DFT (r2SCAN) predicts that the Σ33 (554)[1-10] symmetric tilt grain boundary in bcc Nb has a shortest Nb-Nb distance of 2.47 Å.